Simulation summary

Formula & Case & Functional & Remark & Result \\
\hline
aqueous cleavage of the Sn-O bond of Sn(CH3)(OH)2-OSn(OH)2CH3 (a cluster model of a tin-oxo resist) by two HF & 3 further explicit waters, etchant at 1 mol/L, its parts already together, a path on which the metal first binds the new group & r2SCAN-D4/SMD//B3LYP-D4 & this method missed its lab check; in ωB97M-V/SMD it lies below a neighboring minimum, so is no barrier from that side; includes the metal's uptake of water; the metal may hold too few waters; forms with a further bridge, which can be much lower, were left out & Gibbs energy of the second transition state relative to the separated reactants (2 H transfers, 25 °C) -38.4 kJ/mol \\
the aqueous oxidation of the Ge-Te bond of GeH2(OH)-TeGeH3 (a cluster model of GeTe) by H2O2 & 3 further explicit waters, etchant at 1 mol/L, multistep oxidation & ωB97M-V/SMD//B3LYP-D4 & this method missed its lab check; in ωB97M-V/SMD it lies below a neighboring minimum, so is no barrier from that side & Gibbs energy of the second transition state relative to the separated reactants (2 H transfers, 25 °C) -105.8 kJ/mol \\
Si-N bond breaking by F⁻(aq) in SiCN modeled as a Si(NH₂)₃-N(CH₃)₂ cluster & 3 further explicit waters, etchant at 1 mol/L, associative path & LC-ωPBE-D3(BJ)/SMD//B3LYP-D4 & this method missed its lab check; in ωB97M-V/SMD it lies below a neighboring minimum, so is no barrier from that side & Gibbs energy of the second transition state relative to the separated reactants (H transfer, 25 °C) 54.8 kJ/mol \\
reaction of HF with Si(OSiH₃)₂(OH)–OSiH₃ (model compound for SiO₂) that cleaves the Si–O linkage in aqueous solution & 3 further explicit waters, etchant at 1 mol/L, associative path & r2SCAN-D4/SMD//B3LYP-D4 & this method missed its lab check; in ωB97M-V/SMD it lies below a neighboring minimum, so is no barrier from that side & Gibbs energy of the second transition state relative to the separated reactants (H transfer, 25 °C) 38.2 kJ/mol; Gibbs energy of the third transition state relative to the separated reactants (Si-O breaks, 25 °C) 44.4 kJ/mol \\
oxidation of the Si-Si linkage in SiH₂(OH)-Si(SiH₃)₃ (a molecular model of silicon) in aqueous media with H₂O₂ as the oxidant & 3 further explicit waters, etchant at 1 mol/L, multistep oxidation & LC-ωPBE-D3(BJ)/SMD//B3LYP-D4 & this method missed its lab check; in ωB97M-V/SMD it lies below a neighboring minimum, so is no barrier from that side & Gibbs energy of the second transition state relative to the separated reactants (2 H transfers, 25 °C) 69.6 kJ/mol \\
the aqueous cleavage of the Si-Ge bond of Si(GeH3)3-GeH3 (a cluster model of SiGe) by F⁻ & 3 further explicit waters, etchant at 1 mol/L, associative path & PBE0-D3(BJ)/SMD//B3LYP-D4 & this method missed its lab check; no saddle was found, so a constrained structure stands in for it & Gibbs energy of the second transition state relative to the separated reactants (Si-Ge breaks, 25 °C) 109.4 kJ/mol \\
the aqueous cleavage of the Mo-O bond of MoO2(OH)-OMoO2OH (a cluster model of MoO3) by H2PO4⁻ & 3 further explicit waters, etchant at 1 mol/L, a path on which the metal first binds the new group & ωB97M-V/C-PCM//B3LYP-D4 & this method missed its lab check; the vibrations don't confirm a saddle; includes the metal's uptake of water; the metal may hold too few waters; forms with a further bridge, which can be much lower, were left out & Gibbs energy of the second transition state relative to the separated reactants (Mo-O breaks, 25 °C) -28.3 kJ/mol \\
Si–Br bond cleavage in SiH₃-Br by F⁻ in aqueous solution & 3 further explicit waters, etchant at 1 mol/L, associative path & DLPNO-CCSD(T)/CBS//B3LYP-D4 plus ωB97M-V/SMD solvation & this method missed its lab check; no saddle was found, so a constrained structure stands in for it & Gibbs energy of the second transition state relative to the separated reactants (Si-Br breaks, 25 °C) -24.6 kJ/mol \\
the aqueous cleavage of the Si-N bond of Si(OSiH3)(NH2)2-NHSiH3 (a cluster model of silicon oxynitride) by acid hydrolysis with H3O⁺ & 3 further explicit waters, etchant at 1 mol/L, associative path & ωB97M-V/SMD//B3LYP-D4 & this method missed its lab check; in ωB97M-V/SMD it lies below a neighboring minimum, so is no barrier from that side & Gibbs energy of the second transition state relative to the separated reactants (H transfer, 25 °C) -1.8 kJ/mol; Gibbs energy of the third transition state relative to the separated reactants (2 H transfers, 25 °C) -1.2 kJ/mol \\
reaction of H₂SO₄ with Sn(OH)₃–OSn(OH)₃ (model compound for SnO₂) that cleaves the Sn–O linkage in aqueous solution & 3 further explicit waters, etchant at 1 mol/L, its parts already together, a path on which the metal first binds the new group & r2SCAN-D4/SMD//B3LYP-D4 & this method missed its lab check; in ωB97M-V/SMD it lies below a neighboring minimum, so is no barrier from that side; includes the metal's uptake of water; the metal may hold too few waters; forms with a further bridge, which can be much lower, were left out & Gibbs energy of the second transition state relative to the separated reactants (H transfer, 25 °C) -109.8 kJ/mol \\
cleavage of the Si–N bond of the silicon nitride cluster model Si(NHSiH₃)F₂-NHSiH₃ by HF in aqueous solution & 3 further explicit waters, etchant at 1 mol/L, associative path & r2SCAN-D4/SMD//B3LYP-D4 & this method missed its lab check; in ωB97M-V/SMD it lies below a neighboring minimum, so is no barrier from that side & Gibbs energy of the second transition state relative to the separated reactants (H transfer, 25 °C) 0.9 kJ/mol \\
rupture by the aqueous HF₂⁻ anion of the silicon-silicon bond in the Si(OSiH₃)(SiH₃)₂-SiH₃ cluster used to model silicon covered by its native oxide & 3 further explicit waters, etchant at 1 mol/L, direct path with no adduct & ωB97M-V/C-PCM//B3LYP-D4 & this method missed its lab check; in ωB97M-V/SMD it lies below a neighboring minimum, so is no barrier from that side & Gibbs energy of the second transition state relative to the separated reactants (2 H transfers, 25 °C) 74.9 kJ/mol \\